Simulation summary

MgTiAg4 (space group Cmmm) by PBEsol => formation energy -0.10 eV/atom
VCu2 (space group Cmcm) by PBEsol => formation energy 0.16 eV/atom
BaCa2Al (space group Cmcm) by PBEsol => formation energy -0.09 eV/atom
In7AsSb6 (space group I-4m2) by r2SCAN => formation energy -0.25 eV/atom
Mn3Pt4Ni (space group Cmmm) by MACE-MPA-0 (machine-learned potential) => formation energy -0.37 eV/atom
CrZrNbN3 (space group I4mm) by SevenNet-0 (machine-learned potential) => formation energy -0.99 eV/atom
Ti3CrCN (space group Amm2) by PBEsol => formation energy -0.94 eV/atom
TiTaRh5Pt (space group Pmm2) by PET-OMat-S (machine-learned potential) => formation energy -0.68 eV/atom
Nb3Zr3VBi2 (space group P-62m) by r2SCAN => formation energy -0.16 eV/atom
MgCu5Sn (space group P4/mmm) by PBEsol => formation energy 0.05 eV/atom
AgCdSeF (space group P4/nmm) by PBEsol => formation energy -0.88 eV/atom
Ti2Ir2Co2MgGa (space group P-4m2) by r2SCAN+rVV10 => formation energy -0.62 eV/atom